* ZrHf2C3 (space group #164), (10-10) face, 5.7 Å thin film: SevenNet-0 (machine-learned potential) surface formation energy 3.68 J/m2
* SnInAgCu (space group #156), (11-20) face, 6.4 Å thin film: MACE-MPA-0 (machine-learned potential) surface formation energy 0.54 J/m2
* ordered Ta0.5Nb0.5N (space group #164), (10-10) face, 10.0 Å thin film: MACE-MPA-0 (machine-learned potential) surface formation energy 2.02 J/m2
* TiZr (space group Pmmn), (100) surface, 7.6 Å film: GGA-PBEsol surface formation energy 1.83 J/m2
* Cs2SiF6 (space group #225), (110) face, 9.4 Å thin film: PET-MAD-S 1.6 (machine-learned potential) surface formation energy 0.21 J/m2
* WMoO4 (space group Cmmm), (100) surface, 13.9 Å film: GGA-PBEsol surface formation energy 1.70 J/m2
* HfSnGe2 (space group #160), (11-20) face, 13.0 Å thin film: PET-OMat-S (machine-learned potential) (remark: doubtful: the cells may differ in a second way, such as a distortion that only some of them made, so their differences needn't come from the stated change) surface formation energy -0.62 J/m2
* Mg2AsI (space group P3m1), (11-20) surface, 6.2 Å film: LDA (remark: doubtful: it includes the strain energy of another functional's geometry) surface formation energy 0.66 J/m2
* w-BN, (10-10) face, 13.3 Å thin film: RPBE (remark: doubtful: it includes the strain energy of another functional's geometry) surface formation energy 2.02 J/m2
* rock-salt MgSe (space group #225), (110) face, 9.7 Å thin film: r²SCAN+D3(BJ) surface formation energy 1.05 J/m2
* Ni2B (space group #140), (101) face, 8.1 Å thin film: PET-OMat-S (machine-learned potential) surface formation energy 2.27 J/m2
* ZnMg2O3 (space group #12), (100) face, 12.8 Å thin film: PBE+D3(BJ) (remark: doubtful: it includes the strain energy of another functional's geometry) surface formation energy 1.31 J/m2
* MgCaGe2Si2 (space group #160), (11-20) face, 7.7 Å thin film: GGA-PBE (remark: doubtful: it includes the strain energy of another functional's geometry) surface formation energy 0.80 J/m2
* monoclinic NaOH, (010) face, 5.1 Å thin film: r²SCAN+D3(BJ) (remark: doubtful: it includes the strain energy of another functional's geometry) surface formation energy 0.70 J/m2
* wurtzite AgBr, (11-20) face, 8.7 Å thin film: LDA surface formation energy 0.11 J/m2
* beta-Si3N4, (0001) face, 7.3 Å thin film: SevenNet-0 (machine-learned potential) surface formation energy 2.65 J/m2; vs measured: Si3N4 (phase not stated): mean surface energy 1.8 J/m² (clean powder surface)
* GaInCu2O4 (space group #164), (10-10) face, 10.9 Å thin film: GGA-PBEsol surface formation energy 0.61 J/m2
* Co (space group Fm-3m), (110) surface, 16.2 Å film: SevenNet-0 (machine-learned potential) surface formation energy 2.28 J/m2; vs measured: Co (Fm-3m): mean surface energy 2.282 J/m² (high temperature, near melting point)
* CaLi2SiO4 (space group #121), (100) face, 12.6 Å thin film: BLYP+D3(BJ) (remark: doubtful: it includes the strain energy of another functional's geometry) surface formation energy 1.82 J/m2
* rutile TiO2 (space group #136), (100) face, 13.9 Å thin film: r²SCAN (remark: doubtful: it includes the strain energy of another functional's geometry) surface formation energy 0.95 J/m2; vs measured: TiO2 (rutile, P42/mnm): mean surface energy 2.2 J/m² (surface enthalpy)
* FeCo (space group #65), (100) face, 6.9 Å thin film: GGA-PBEsol surface formation energy 2.89 J/m2
* dhcp Pd, (10-10) face, 7.1 Å thin film: rSCAN (remark: doubtful: it includes the strain energy of another functional's geometry) surface formation energy 1.60 J/m2; vs measured: Pd (fcc, Fm-3m): mean surface energy 2.1 J/m²
* TiGeSi (space group #22), (110) face, 4.2 Å thin film: PET-OMat-S (machine-learned potential) surface formation energy 1.66 J/m2
* face-centered cubic Rh, (311) face, 12.5 Å thin film: GGA-PBE (remark: doubtful: it includes the strain energy of another functional's geometry) surface formation energy 2.57 J/m2